orthorhombic tristrontium diarsenide (Immm, no. 71) by HSE06 → calculated lowest direct bandgap 0.813 eV
tetragonal Zr2VMnGe2 (P-4m2, no. 115) by PET-OMat-S (machine-learned potential) → VRH shear modulus G 62.38 GPa, Young's modulus E in the Hill approximation 162.4 GPa, C11 174.3 GPa, C12 140.5 GPa, C13 87.65 GPa, C33 248.9 GPa
monoclinic Ti3CN2 (P2_1/m, no. 11), Si substituting for C, 1-in-4 replacement by PET-OMAD-S (machine-learned potential) → substitution energy 4.02 eV
cubic strontium metagermanate by PBEsol → DOS within ~0.4 eV of E_F 0.089 states/eV per atom
tetragonal FrNa2AsS4(100) slab (I-42m, no. 121), 10.8 Å thick film by r²SCAN → surface energy σ 0.27 J m⁻²
monoclinic InGaLu2O6 (C2/m, no. 12) by r²SCAN → E_f -2.87 eV/atom
orthorhombic LuMn2C2 (Fddd, no. 70) by MACE-MPA-0 (machine-learned potential) → VRH shear modulus G 55.49 GPa, Young's modulus E in the Hill approximation 153.8 GPa, highest zone-center phonon frequency of the computed cell 724.6 1/cm, Poisson's ratio (Hill) 0.386, isotropic aggregate V_P 5.694 km s⁻¹, isotropic aggregate V_S 2.457 km s⁻¹
ZrNiAl-type GdPdAl by r²SCAN → net magnetic moment μ 2.46 μ_B/atom
trigonal ordered Zr0.5Ti0.5As (P-3m1, no. 164) by HSE06 → calculated energy gap 0.00 eV
VMoTaO6 (P-421m) by MS1 → DOS within ~0.4 eV of E_F 0.308 states/eV per atom
trigonal Fr2KCl3 (P-3m1, no. 164) by SG4 → volume per atom 39.9 Å³ per atom
orthorhombic YPdGa (Pnma, no. 62) by r²SCAN → volume per atom 19.6 Å³ per atom
monoclinic Cs2KNa3I6 (Cm, no. 8) by r²SCAN → m_h* (harmonic average over directions) 1.197 m_0, enthalpy of mixing ΔH_mix from the P-3m1 end members CsK2I3 and CsNa2I3 6.287 meV/atom
Mg4PdAu2, (0001) film, about 15 Å thick (on the ordered crystal's own axes), with Ag for the outermost Mg by rMS-RPBEl → work function 3.75 eV
rhombohedral Sc2SiTe (R-3m, no. 166), As substituting for Si, 1-in-7 replacement by PET-OMat-S (machine-learned potential) → substitution energy -1.75 eV
orthorhombic SrPtO3 (Cmcm, no. 63) by BEEF-vdW (remark: doubtful) → m_h* (harmonic average over directions) 1.994 m_0